[harmonic transition-state theory on RPBE//rev-vdW-DF2] the reaction HCl* → Cl* + H* on Mo(110) precovered with 5.3 C per nm², 1.12 nm² cell (remark: the layer has a lower arrangement that the search missed; any barrier to entering the layer is left out; the saddle is mainly another motion than the bond's breaking): log10(reaction probability per collision from the gas) at 300 °C, site blocking by the layer ignored = -2.5
[harmonic transition-state theory on RPBE//rev-vdW-DF2] reaction Ru(acac)2(CO)2* → Ru(acac)2(CO)* + CO* on Ru(0001) precovered with 5.7 NH per nm², 1.59 nm² cell, acac: acetylacetonate (remark: any barrier to entering the layer is left out; may be too fast, as any rise to the separated fragments isn't counted): log10(reaction probability per collision from the gas) at 300 °C, site blocking by the layer ignored = -21.6